* Si(111), with one H on each top Si atom, band of the bend of SiH bonded to three Si (8 modes per cell) at the reacting site before the step Si-H* + MoO2Cl2 → Si-MoO2Cl* + HCl, 1.2 nm² cell: DFT-PBEsol (remark: not checked against measurements; rough, from few k-points) IIR per cell (in-plane, x + y) 2500 km/mol
* (101) surface of α-cristobalite SiO₂ with 4.9 Q³ silanols/nm², band of the symmetric Si-H stretch of SiH2 bonded to I and O (one mode per cell) at the reacting site before the step O-SiH2I* + H2O → O-SiH2(OH)* + HI (earlier: SiH2I2 binds at O-H and loses I as HI), 1.6 nm² cell: DFT-PBEsol (remark: not checked against measurements) infrared intensity I⊥ (per cell, field perpendicular to the surface plane) 4.7 km/mol